First-principles data

Formula & Symmetry & Theory & Remark & net magnetization [μB per atom] \\
\hline
Au$_{4}$MoO$_{4}$ & I4/mmm & r2SCAN & - & 0.00 \\
Cu$_{2}$RuO$_{3}$ & R-3m & r2SCAN & - & 0.33 \\
Th$_{6}$Ir$_{2}$O$_{8}$H$_{9}$ & P4/m & r²SCAN+rVV10 & - & 0.00 \\
Rb4LiInSn3 & Cc & r2SCAN & - & 0.00 \\
Pd2PtCuHg2 & P3m1 & r2SCAN & - & 0.00 \\
La3Ru7 & P-6m2 & r2SCAN & the magnetic order is undecided & 0.14 \\
CaIr2O5 & Cmc21 & r2SCAN & the magnetic order is undecided & 0.00 \\
Mn$_{2}$(CN$_{2}$)N & P-4m2 & r²SCAN+rVV10 & - & 0.00 \\